## AgAuZn [P-6m2]
DFT (r2SCAN) results
electrons per atom (filled shells, Ag 4d): 9.9
band centre from the Fermi level (filled shells, Ag 4d): -4.79 eV
electrons per atom (filled shells, Au 5d): 9.8
band centre from the Fermi level (filled shells, Au 5d): -4.76 eV
electrons per atom (filled shells, Zn 3d): 10
band centre from the Fermi level (filled shells, Zn 3d): -7.65 eV

## Zr-Fe-Rh compound ZrFe$_{4}$Rh [F$\bar{4}$3m]
DFT (r2SCAN) results
site moments (Zr): -0.47 μB
site moments (Fe): 2.72 μB
site moments (Rh): 0.94 μB

## Li3Rh2NpS6 [C2/m]
hybrid DFT (HSE06) results
computed least direct gap: 1.37 eV

## CaB$_{2}$S$_{4}$ [Cc]
r2SCAN + spin-orbit coupling results
valence spin splitting: 0.00 meV
conduction spin splitting: 2 meV

## Cr-Zn-Al compound CrZn$_{2}$Al$_{8}$ [C2/m]
DFT (r2SCAN) results
formation energy: 0.0 eV/atom

## CdAlRhO$_{4}$ (cadmium aluminum rhodium oxide) [P4$_{1}$22]
hybrid DFT (HSE06) results
computed band gap: 3.4 eV

## RbCdIrCl$_{6}$ (rubidium cadmium iridium chloride) [P312]
r2SCAN+rVV10 shifted to the HSE06 gap results
onset of direct absorption at 1 per μm: 3.93 eV
computed onset above band gap: 0.08 eV
onset of direct absorption at 10 per μm: 5.50 eV
direct absorption at 589 nm: 0.00 per μm
efficiency of an ideal solar cell 0.5 μm thick by direct absorption: 0.1 %

## SrRhPdSnSb [P4/nmm]
DFT (r2SCAN) results
states at the Fermi level per eV per atom of its element (Sr 4d): 0.38
states at the Fermi level per eV per atom of its element (Rh 4d): 0.69
states at the Fermi level per eV per atom of its element (Pd 4d): 0.16
states at the Fermi level per eV per atom of its element (Sn 5s): 0.064
states at the Fermi level per eV per atom of its element (Sn 5p): 0.34
states at the Fermi level per eV per atom of its element (Sb 5s): 0.023

## Sr$_{4}$Nb$_{5}$O$_{15}$ (strontium niobium oxide) [C2/m]
DFT (r2SCAN) results
volume: 13 Å³/atom

## Mn-Pd-In compound Mn$_{2}$Pd$_{9}$In [P4/mmm]
DFT (r2SCAN) results
resistivity times mean free path along worst axis: 18.1 ×10⁻¹⁶ Ω m²
spin polarisation of current: 6 %

## MgS$_{2}$ (magnesium sulfide) [Pa$\bar{3}$]
DFT (r2SCAN) results
shear modulus: 42.0 GPa
Young's modulus: 104 GPa
Poisson ratio: 0.24
density: 2.58 g/cm³
hydrostatic bulk modulus: 66.4 GPa
universal anisotropy index: 0.01

## Pd$_{5}$CuSb (palladium copper antimonide) [P4/mmm]
DFT (r2SCAN) results
unscreened plasma energy of free electrons: 5.56 eV
least unscreened plasma energy over polarisations: 5.20 eV
plasmonic quality −ε1/ε2 at 633 nm: 0.31
sunlight absorbed by an opaque piece: 35 %
daylight through a 10 nm film: 24 %
width of hyperbolic range: 0.00 eV

## Ce$_{3}$Nd$_{4}$SmN$_{8}$ (cerium neodymium samarium nitride) [R$\bar{3}$m]
DFT (r2SCAN) results
plasma frequency: 2.28 eV
rms Fermi velocity: 2.95 ×10⁵ m/s
resistivity times mean free path: 34.2 ×10⁻¹⁶ Ω m²
lowest plasma frequency: 2.09 eV
highest plasma frequency: 2.37 eV
resistivity times mean free path along best axis: 32.0 ×10⁻¹⁶ Ω m²

## Rh-Zn compound RhZn$_{3}$ [Pm$\bar{3}$m]
DFT (r2SCAN) results
mean Bader basin volume (Rh): 17.3 Å³
mean Bader basin volume (Zn): 12.1 Å³

## Ti5Pd6Zn [Immm]
DFT (r2SCAN) results
plasma frequency: 2.64 eV
rms Fermi velocity: 2.34 ×10⁵ m/s
resistivity times mean free path: 19.0 ×10⁻¹⁶ Ω m²
lowest plasma frequency: 2.46 eV
highest plasma frequency: 2.73 eV
resistivity times mean free path along best axis: 16.9 ×10⁻¹⁶ Ω m²

## Ba6Mg23In [Fm-3m]
DFT (r2SCAN) results
site moments (Ba): 0.05 μB
site moments (In): 0.58 μB